1. 6H-SiC, P replacing Si (P_Si) (site 1 of 3), P doping level: 16.7%: GFN1-xTB (tight binding) theoretical largest Eg near the Fermi energy 1.896 eV, theoretical occupied-unoccupied gap 0.000 eV; vs experiment: undoped SiC (6H, P63mc): band gap = 2.86 eV (298 K, indirect)
2. rock-salt LaAs (Fm-3m): r2SCAN+D3(BJ) (remark: doubtful: it includes the strain energy of another functional's geometry) formation energy per atom -1.9 eV/atom; vs experiment: formation enthalpy = -73 kcal/mol (NaCl structure)
3. Te6O11Br2 (No. 63): r2SCAN+D3(BJ) formation energy per atom -1.0 eV/atom
4. NbTaHfC3(110) surface (No. 107), thickness t = 9.0 Å: r2SCAN+D3(BJ)-ATM D(E) averaged from about 0.2 eV below to about 0.2 eV above EF 0.227 states/eV per atom
5. ordered Bi2Se1.5Te1.5 (No. 10): PBE+D3(BJ) lattice parameter a 7.380 Å, unit-cell edge length b 4.261 Å, c lattice constant 10.07 Å, calculated density 7.850 g/cc, mean nearest-neighbor separation 2.967 Å, lattice angle β of the conventional cell 103.6 deg
6. Cu2Se (No. 63), As replacing Se (As_Se), As doping level: 12.5%: DFT (PBE) D(E) averaged from about 0.4 eV below to about 0.4 eV above EF 0.136 states/eV per atom
7. BiIn7Au4 (No. 38), Sn replacing In (Sn_In) (site 5 of 5), Sn doping level: 14.3%: r2SCAN+rVV10 D(E) averaged from about 0.4 eV below to about 0.4 eV above EF 0.330 states/eV per atom
8. Al12ScMg16 (No. 217): DFT (PBEsol) D(E) averaged from about 0.4 eV below to about 0.4 eV above EF 0.396 states/eV per atom
9. As2S3 (No. 14), 2D slab, thickness of 2 layers: PBE+D3 valence band maximum below the vacuum level 5.5 eV
10. MoSiAs (No. 129), Al replacing Si (Al_Si), 1 of 8 replaced: MS2 (remark: doubtful: it includes the strain energy of another functional's geometry) ΔE_sub -0.4 eV
11. ZnCuMg2O4 (No. 47): DFT (PBEsol) mean nearest-neighbour (NN) distance of copper for a coordination number of 6 2.116 Å
12. body-centered cubic W(111) surface, thickness t = 4.6 Å: AM05 (remark: doubtful) work function φ 3.9 eV; vs experiment: work function = 4.6 eV ((111) face, clean substrate before CO adsorption)